Calculated properties

polar Pca2_1 ZrO<sub>2</sub>(001) slab between the Ti faces of two TiN(111) electrodes shorted together, 8 cation planes thick, rock-salt TiN strained to fit the film, abrupt single-domain model, polarization counted from cubic fluorite, with 1/2 O removed and 1/2 F added for each outermost cation at its top interface, polarized away from the top interface, planes counted from the interface that the polarization points away from / r2SCAN+rVV10 (remark: not checked against measurements) / mean cation Bader charge q<sub>Bader</sub> in cation plane 7 2.63 e / mean cation Bader charge q<sub>Bader</sub> in cation plane 8 1.90 e
a shorted capacitor of wurtzite AlN (0001) between Ni-ended NiSi2(001) electrodes, 8 cation planes thick, fluorite-type NiSi2 strained to fit the film, abrupt single-domain model, polarized from bottom to top, with one N vacancy in the outermost layer at the top interface, one per 75 Å², neutral cell, planes counted from the interface that the polarization points away from / r2SCAN+rVV10 (remark: not checked against measurements; an electrode reconstructed) / mean cation Bader charge q<sub>Bader</sub> in cation plane 7 2.37 e / mean cation Bader charge q<sub>Bader</sub> in cation plane 8 2.22 e
Ag(001)/P4mm-PbTiO<sub>3</sub>(001)/Ag(001) junction in short circuit, thickness 16 cation planes, TiO<sub>2</sub> at the lower interface and PbO at the upper, fcc Ag at the film's in-plane lattice constant, abrupt interfaces, one domain, P↑ pointing at the top interface, planes counted from the bottom, the interface P points away from / r2SCAN+rVV10 (remark: not checked against measurements; the electrode is strained by up to 5.0%) / mean cation Bader charge q<sub>Bader</sub> in cation plane 7 2.30 e / mean cation Bader charge q<sub>Bader</sub> in cation plane 8 1.43 e / mean cation Bader charge q<sub>Bader</sub> in cation plane 9 2.30 e / mean cation Bader charge q<sub>Bader</sub> in cation plane 10 1.43 e / mean cation Bader charge q<sub>Bader</sub> in cation plane 11 2.30 e / mean cation Bader charge q<sub>Bader</sub> in cation plane 12 1.43 e
short-circuited W(110)/ZrO<sub>2</sub>(001)/W(110) capacitor with a polar Pca2_1 film, 8 cation planes thick, bcc W strained to fit the film, abrupt single-domain model, polarization counted from cubic fluorite, with 1/2 O removed and 1/2 F added for each outermost cation at its top interface, polarized toward the top interface, planes counted from the interface that the polarization points away from / r2SCAN+rVV10 (remark: not checked against measurements) / mean cation Bader charge q<sub>Bader</sub> in cation plane 7 2.67 e / mean cation Bader charge q<sub>Bader</sub> in cation plane 8 2.21 e
short-circuited Mo(110)/wurtzite Al<sub>0.67</sub>Sc<sub>0.33</sub>N(0001)/Mo(110) capacitor, 8 cation planes thick, ordered alloy with zigzag chains of the rarer cation, bcc Mo strained to fit the film, abrupt single-domain model, with Sc in place of all the outermost cations at its top interface, polarized toward the top interface, planes counted from the interface that the polarization points away from / r2SCAN+rVV10 (remark: not checked against measurements) / mean cation Bader charge q<sub>Bader</sub> in cation plane 7 2.23 e / mean cation Bader charge q<sub>Bader</sub> in cation plane 8 1.74 e